We ran SevenNet-l3i5 (machine-learned potential) on rhombohedral AlNPTl (space group R3m, rhombohedral) (pressure: 3 GPa) and found that its volume per atom is 17.5 Å3/atom.
We ran HSE on a freestanding sheet of Br4GaLi and found that its calculated E_gap is 3.28 eV.
When orthorhombic NbSi4Ti (space group Amm2, orthorhombic) is calculated with PET-OMat-S (machine-learned potential), the volume per atom is 14.7 Å3/atom.
We ran PET-OMat-S (machine-learned potential) on hexagonal MoN2Ti (space group P-6m2, hexagonal) (remark: without LO-TO splitting) and found that its highest optical phonon frequency at Γ is 628 cm-1.